At the B2GP-PLYP-D3(BJ)//ωB97X-D3(BJ) level, dissociative electron attachment to gas-phase P(OH) giving OH⁻ and P (remark: not checked against measurements) shows a thermochemical threshold Eth(0 K) of 1.96 eV.

According to ωB97M-V/SMD//B3LYP-D4, F⁻-induced Si–O bond scission in the SiO₂ model cluster Si(OH)F₂-OSiH₃ in water (microsolvated by 3 extra waters, 1 mol/L etchant, associative route) (remark: this method missed its lab check; the change with temperature is unreliable) has a Gibbs free energy barrier at 80 °C (largest rise from the reactants or any preceding minimum) of 72.3 kJ mol⁻¹ and a base-10 logarithm of the per-bond Eyring rate in s⁻¹ at 80 °C and an etchant concentration of 1 mol L⁻¹ of 2.2.

At the DFT-LDA level, monoclinic (P21/c) Hf0.75Zr0.25O2 with uncompensated vacancies on 1.56% of the O sites (stress-free, one quasi-random Hf24Zr8O63 cell) (remark: not checked against measurements) shows a relative energy with respect to the ferroelectric Pca2_1 phase of -40.3 meV per formula unit.

At the rev-vdW-DF2//r2SCAN+rVV10 level, the etch step *RuO + *O → RuO2(g) (the Ru is an adatom, and takes O from the terrace) on Ru(0001) with 1.0 O/nm² on the terrace (1.01 nm^2 surface supercell) (remark: not checked against measurements; a structure isn't fully relaxed) shows a reaction energy with the adsorbed products as the final state of 0.40 eV and a reaction energy to the adsorbed product in its most stable configuration found of 0.21 eV.

According to r2SCAN meta-GGA, P-4m2 Si₃Ge with 1.56% of the Ge atoms replaced by P (1.9×10²⁰ cm⁻³) (neutral dopants arranged periodically in an ordered alloy, fixed undoped r2SCAN cell, without spin-orbit interaction) (remark: the same calculation in HSE06 missed its lab check; the sampled k-points may miss some valleys) has a Fermi level position above the VBM of 0.760 eV, a m*e,opt of 0.456 m_e and an ωp (unscreened) of 0.755 eV.

According to LAK on r2SCAN geometries, InGaZnO₄:B (R3m, 25% substitution on the Ga site, [B] = 3.1×10²¹ cm⁻³) (crystal with Ga and Zn in separate layers, periodic array of neutral dopants, at the undoped r2SCAN lattice, site symmetry 3m, no spin-orbit coupling) (remark: not checked against measurements; the valence band edge is ill-defined) has a shift of the lowest VBM sublevel (doped − undoped) of -0.266 eV, a spectral weight carried by the lowest component of the split valence band maximum of 20 %, a doping shift ΔEv of the second-lowest-energy component of the split VB edge of 0.278 eV and a spectral weight of the second-lowest sublevel of the split valence band edge of 45 %.

According to ωB97M-V/SMD//B3LYP-D4, the aqueous cleavage of the Si-N bond of Si(NH2)3-NHSiH3 (a cluster model of silicon nitride) by HF with acetic acid (3 further explicit waters, etchant at 1 mol/L, its parts already together, associative path) (remark: this method missed its lab check; probably overstates the barrier, as another protonated group would leave first; ωB97M-V's Si-N barriers are far below those from measured etch rates) has a Gibbs free energy barrier at 25 °C (largest rise from the reactants or any preceding minimum) of 29.9 kJ mol⁻¹ and a log10(k_Eyring/s⁻¹) per bond at 25 °C with 1 mol/L pre-associated etchant of 7.6.

At the B2GP-PLYP-D3(BJ)//ωB97X-D3(BJ) level, the gas-phase EI fragmentation pathway C₂F₃I + e⁻ → CFICF + F⁺ + 2e⁻ (parent molecule: trifluoroiodoethylene) (remark: this method's mean absolute error is over its lab check's limit) shows a thermochemical threshold Eth(0 K) of 22.69 eV.

At the ωB97M-V/SMD//B3LYP-D4 level, the breaking of the Si–C bond in Si(OH)₃-C(SiH₃)₃ (model cluster for SiC or SiCO) by aqueous HF (microsolvated by 3 extra waters, 1 mol/L etchant, associative route) (remark: this method missed its lab check; rough, as its top isn't a saddle) shows a gas-phase electronic term ΔE‡_gas of the Gibbs energy of activation at 25 °C of 96.1 kJ mol⁻¹, a solvation contribution to the Gibbs free energy of activation (implicit solvent, 25 °C) of -38.8 kJ mol⁻¹, a ZPE contribution to ΔG‡ at 25 °C of 3.2 kJ mol⁻¹, a thermal enthalpy term in the activation free energy at 25 °C of 0.1 kJ mol⁻¹ and a contribution of the entropy of activation to ΔG‡ at 25 °C (−TΔS‡) of 48.0 kJ mol⁻¹.

According to r2SCAN+rVV10//rev-vdW-DF2, dissociative splitting of Si₂(ads) to 2 Si(ads) over Al-terminated RuAl (100) (remark: the same calculation in rev-vdW-DF2 missed its lab check) has a transition-state energy relative to the adsorbed reactant of 1.05 eV.

According to r2SCAN+rVV10//rev-vdW-DF2, CH₃CH₂CHCH₂(ads) → CH₃CHCHCH₂(ads) + H(ads) on the Rh(111) surface (remark: the same calculation in rev-vdW-DF2 missed its lab check; the slab's lower magnetic state isn't used) has a transition-state energy relative to the adsorbed reactant of 0.29 eV and a transition-state level on the energy profile, with the gas-phase reactant as zero of -1.40 eV.

According to r2SCAN+rVV10//rev-vdW-DF2, the reaction Mo((CH3)3CN)2(N(CH3)2)* → Mo((CH3)3CN)2* + N(CH3)2* on Mo/N-terminated β-Mo2N(001) (remark: this method puts whole depositions too far uphill; the program warned about an electronic state) has a reaction energy with each species adsorbed separately of -0.11 eV.